Computed values

monoclinic ZrO2 (P21/c, no. 14), Ni replacing Zr (Ni(Zr)) by r²SCAN with HSE06 band edges (remark: such peaks were too low in GaN; this method missed its lab check on levels) → PL peak position for radiative electron capture by the -1 charge state 2.31 eV
CuAu-I Ga0.5Al0.5As, Ag replacing Al (Ag(Al)), an ordered alloy by r²SCAN with HSE06 band edges (remark: such peaks were too low in GaN) → luminescence band maximum for radiative capture of a hole by the defect with charge -2 0.84 eV
rutile TiO2, Au replacing Ti (Au(Ti)) by r²SCAN with HSE06 band edges (remark: such peaks were too low in GaN) → PL peak position for radiative electron capture by the +1 charge state 0.92 eV
4H-SiC, Ca replacing C (Ca(C)), on the 2b site with 4 Si neighbours at a mean 1.88 Å by r²SCAN with HSE06 band edges (remark: such peaks were too low in GaN) → luminescence band maximum for radiative capture of a hole by the defect with charge +1 1.34 eV
wurtzite AlN (P63mc, no. 186), P replacing Al (P(Al)) by r²SCAN with HSE06 band edges (remark: such peaks were too low in GaN) → luminescence band maximum for radiative capture of a hole by the defect with charge -2 3.82 eV
sinoite (Si2ON2), Fe replacing Si (Fe(Si)) by r²SCAN with HSE06 band edges (remark: such peaks were too low in GaN; this method missed its lab check on levels) → PL peak position for radiative electron capture by the 0 charge state 4.08 eV
cubic Y2O3 (Ia-3), Se on O's site by r²SCAN with HSE06 band edges + a polaron self-interaction correction (remark: a charge may not be stable; such peaks were too low in GaN) → PL peak position for radiative electron capture by the +1 charge state 2.51 eV
MgAl2O4 spinel, Na replacing Mg (Na(Mg)) by r²SCAN with HSE06 band edges + a polaron self-interaction correction (remark: such peaks were too low in GaN; this method missed its lab check on levels) → PL peak position for radiative electron capture by the 0 charge state 3.88 eV
BN (F-43m, no. 216), Cr at an interstitial site (Cr(i)) by r²SCAN with HSE06 band edges (remark: a lower state may be missing; such peaks were too low in GaN) → luminescence band maximum for radiative capture of a hole by the defect with charge 0 2.43 eV
ZnTe (F-43m, no. 216), Cr at an interstitial site (Cr(i)) by r²SCAN+rVV10 with HSE06 band edges (remark: a lower state may be missing; the guest may have taken a host atom's site; such peaks were too low in GaN) → luminescence band maximum for radiative capture of a hole by the defect with charge 0 0.61 eV
MgO (Fm-3m), interstitial Cl by r²SCAN with HSE06 band edges (remark: a lower state may be missing; such peaks were too low in GaN) → luminescence band maximum for radiative capture of a hole by the defect with charge -1 2.29 eV
t-HfO2, Mo at an interstitial site (Mo(i)) by r²SCAN with HSE06 band edges (remark: a lower state may be missing; an unsure finite-size correction; such peaks were too low in GaN) → PL peak position for radiative electron capture by the +3 charge state 2.53 eV
ferroelectric LiNbO3 (R3c, no. 161), Cu replacing Li (Cu(Li)) by r²SCAN with HSE06 band edges (remark: such peaks were too low in GaN; this method missed its lab check on levels) → PL peak position for radiative electron capture by the +2 charge state 2.01 eV
cubic BAs (F-43m, no. 216), Ta at an interstitial site (Ta(i)) by r²SCAN with HSE06 band edges (remark: a lower state may be missing; such peaks were too low in GaN) → luminescence band maximum for radiative capture of a hole by the defect with charge 0 0.93 eV
alpha-GeTe (R3m, no. 160), Co replacing Ge (Co(Ge)) by r²SCAN+rVV10 with HSE06 band edges (remark: such peaks were too low in GaN; this method missed its lab check on levels) → luminescence band maximum for radiative capture of a hole by the defect with charge -3 0.32 eV
2H-WS2 (P63/mmc), interstitial As by r²SCAN+rVV10 with HSE06 band edges (remark: a lower state may be missing; such peaks were too low in GaN) → PL peak position for radiative electron capture by the +1 charge state 0.66 eV
β-Si3N4 (P63/m), P on Si's site by r²SCAN with HSE06 band edges (remark: an unsure finite-size correction; such peaks were too low in GaN; this method missed its lab check on levels) → luminescence band maximum for radiative capture of a hole by the defect with charge -3 3.56 eV
ordered Hf0.5Zr0.5O2 (P-1, no. 2), B at an interstitial site (B(i)), an ordered alloy by r²SCAN with HSE06 band edges (remark: a lower state may be missing; such peaks were too low in GaN) → luminescence band maximum for radiative capture of a hole by the defect with charge +1 1.73 eV
ordered Sc0.125Al0.875N (Cm, no. 8), S replacing N (S(N)), an ordered alloy, on the 2a site with 4 Al neighbours at a mean 1.94 Å by r²SCAN with HSE06 band edges + a polaron self-interaction correction (remark: such peaks were too low in GaN; this method missed its lab check on levels) → luminescence band maximum for radiative capture of a hole by the defect with charge 0 4.18 eV
zinc-blende Ge0.5Si0.5, Y replacing Si (Y(Si)) by r²SCAN with HSE06 band edges (remark: not converged with the cell's size; a charge may not be stable; such peaks were too low in GaN; this method missed its lab check on levels) → PL peak position for radiative electron capture by the 0 charge state 0.41 eV
alpha-quartz SiO2 (P3221, no. 154), Zr replacing Si (Zr(Si)) by r²SCAN with HSE06 band edges + a polaron self-interaction correction (remark: such peaks were too low in GaN) → PL peak position for radiative electron capture by the +1 charge state 3.56 eV
B3 AlAs, Cr replacing Al (Cr(Al)) by r²SCAN with HSE06 band edges (remark: such peaks were too low in GaN; this method missed its lab check on levels) → luminescence band maximum for radiative capture of a hole by the defect with charge -1 1.15 eV
GeSi3 (P-4m2), Au on Ge's site, an ordered alloy by r²SCAN with HSE06 band edges (remark: such peaks were too low in GaN; this method missed its lab check on levels) → PL peak position for radiative electron capture by the +1 charge state 0.49 eV
cubic diamond (C), Li substitutional (Li(C)) by r²SCAN with HSE06 band edges (remark: such peaks were too low in GaN) → PL peak position for radiative electron capture by the 0 charge state 2.63 eV
3R-MoS2, C replacing S (C(S)), on the 3a site with 3 Mo neighbours at a mean 2.40 Å by r²SCAN+rVV10 with HSE06 band edges (remark: such peaks were too low in GaN) → PL peak position for radiative electron capture by the 0 charge state 0.57 eV
Cu2O (Pn-3m), In on Cu's site by r²SCAN with HSE06 band edges (remark: such peaks were too low in GaN) → PL peak position for radiative electron capture by the +1 charge state 1.14 eV
wurtzite CdSe (P63mc), interstitial O by r²SCAN+rVV10 with HSE06 band edges (remark: a lower state may be missing; such peaks were too low in GaN) → PL peak position for radiative electron capture by the +1 charge state 0.96 eV
α-BeO, Ru replacing Be (Ru(Be)) by r²SCAN with HSE06 band edges (remark: such peaks were too low in GaN) → PL peak position for radiative electron capture by the +1 charge state 4.35 eV
rutile GeO2 (P42/mnm, no. 136), B replacing Ge (B(Ge)) by r²SCAN with HSE06 band edges + a polaron self-interaction correction (remark: such peaks were too low in GaN; this method missed its lab check on levels) → PL peak position for radiative electron capture by the 0 charge state 1.26 eV
Y3Al5O12 garnet, Sb replacing Al (Sb(Al)), on the 16a site with 6 O neighbours at a mean 1.92 Å by r²SCAN with HSE06 band edges (remark: such peaks were too low in GaN) → luminescence band maximum for radiative capture of a hole by the defect with charge 0 2.59 eV
monoclinic As2Se3 (P21/c, no. 14), Mg at an interstitial site (Mg(i)) by r²SCAN+rVV10 with HSE06 band edges (remark: a lower state may be missing; a charge may not be stable; such peaks were too low in GaN) → luminescence band maximum for radiative capture of a hole by the defect with charge +1 1.19 eV
B-Nb2O5, Sn replacing Nb (Sn(Nb)) by r²SCAN with HSE06 band edges + a polaron self-interaction correction (remark: a charge may not be stable; such peaks were too low in GaN; this method missed its lab check on levels) → PL peak position for radiative electron capture by the 0 charge state 1.77 eV